{"formula": "MnWC₂", "sg": "P6₃/mmc, No. 194", "case": "cell parameters taken from MnWN₂", "xc": "DFT-r2SCAN", "remark": "doubtful", "spin polarisation in the vicinity of the Fermi level [%]": 88.58, "M_orb for the most magnetic atomic species [μ_B]": -0.009}
{"formula": "YbCl₂", "sg": "Pnnm, No. 58", "case": "cell parameters taken from YbBr₂", "xc": "DFT-HSE06", "B0 [GPa]": 13}
{"formula": "TiMo₆", "sg": "Fmmm, No. 69", "xc": "PET-OMAD-S (machine-learned potential)", "atomic volume [Å³/atom]": 15.3}
{"formula": "Zn₇Cu", "sg": "Fmmm, No. 69", "case": "-1.5% equibiaxial strain in (010)", "xc": "DFT-r2SCAN", "remark": "doubtful", "E_strain [meV/atom]": 2.324}